Simulation summary

When KGaH4 [Pnma] is calculated with r2SCAN, the energy to give off H2 is 0.31 eV per molecule and the mass that the first step gives off as H2 is 1.79 %. We ran r2SCAN on Y3SiH4 [P4/mmm] (remark: the crystal is unstable) and found that its energy to give off H2 is 1.31 eV per molecule. We ran r2SCAN on AlFeLiH6 [P31c] and found that its energy to give off H2 is 0.24 eV per molecule and its mass that the first step gives off as H2 is 4.73 %. When ordered Na0.8Li0.2H [Immm] is calculated with r2SCAN (remark: the crystal is unstable), the energy to give off H2 is 1.02 eV per molecule. We ran r2SCAN on MgKH3 [Pm-3m] and found that its energy to give off H2 is 1.13 eV per molecule and its mass that the first step gives off as H2 is 0.76 %. We ran r2SCAN on BeH2 [Pnma] (remark: the crystal is unstable) and found that its energy to give off H2 is 0.18 eV per molecule. We ran r2SCAN on AlKH4 [Pnma] and found that its energy to give off H2 is 0.50 eV per molecule and its mass that the first step gives off as H2 is 2.16 %. When Rh2Mg3H12 [P-3] is calculated with r2SCAN (remark: the crystal is unstable), the energy to give off H2 is 0.07 eV per molecule. We ran r2SCAN on BeMgH4 [Pnma] (remark: the crystal is unstable) and found that its energy to give off H2 is 0.12 eV per molecule. When Be2MgH6 [P2_1/c] is calculated with r2SCAN (remark: the crystal is unstable), the energy to give off H2 is 0.22 eV per molecule. We ran r²SCANh on PrY3H6 [R-3m] (remark: the crystal is unstable) and found that its energy to give off H2 is 2.34 eV per molecule. When MnVH4 [I4_1/amd] is calculated with r2SCAN, the energy to give off H2 is 0.07 eV per molecule and the mass that the first step gives off as H2 is 0.92 %.